Calculated properties

Compound; Space group; System; Functional; Remark; Result
(101) surface of α-cristobalite SiO2 with 4.9 Q³ silanols/nm²; -; "band of the Si-O stretch of OH bonded to Si (mixed with the bend of OH bonded to Si; motion of the slab's own bonds; 4 modes per cell) at the reacting site before the step O-H* + SiH2I2 → O-SiH2I* + HI, cell covering 1.6 square nanometres"; r2SCAN+rVV10; such values missed their lab check in r2SCAN+rVV10; "harmonic wavenumber of the band's lowest mode 891 cm-1; harmonic wavenumber of the band's highest mode 952 cm-1"
single Au adatom on a monolayer of Au adopting the in-plane lattice of Ru(0001); -; -; transition-state theory on r2SCAN+rVV10; "not checked against measurements; the added element's arrangement is assumed"; rate per path of hopping in the easiest direction (25 °C) 3.8e+10 s⁻¹
bare amorphous InGaZnO4; -; Cl atom (bonded to Zr, and to Zn of the surface) of intact adsorbed ZrCl4, coverage 0.86 per nm²; r2SCAN on r2SCAN+rVV10 geometries; one small patch, and a learned potential made the glass; "Bader charge of Cl (ground state) -0.63 e; Bader charge of Cl (with the core hole, counting its charge) 0.05 e; adsorbate's gain of Bader electrons with the core hole (which overstates the charge transfer) 0.26"
monoclinic HfO2; P21/c; Ti on Hf's site next to a vacancy of O, charge +1, spin 1/2, on the O site with 3 Hf at a mean 2.08 Å, about C1 symmetry, nucleus: Hf with 7 O at 2.04 to 2.24 Å, 3.43 Å from the atom with the most spin; hybrid DFT (HSE06); "hardly checked against measurements for such a metal; the isotropic part lacks core polarization"; "principal ¹⁷⁷Hf hyperfine value (smallest in size) 5.41 MHz; principal ¹⁷⁷Hf hyperfine value (middle in size) 5.72 MHz; principal ¹⁷⁷Hf hyperfine value (largest in size) 6.30 MHz"